Calculated properties

| Formula | Case | Method | Remark | Subsurface segregation energy from layer 6 to layer 2, negative if favored [eV] | Segregation energy from the sixth to the fourth atomic layer, negative if favourable [eV] |
|---|---|---|---|---|---|
| clean GaAs(111)B-(2×2) surface | neutral Be atom on Ga's site, 1.66 nm² cell | r2SCAN+rVV10 | this method missed its lab check | 0.00 | 0.06 |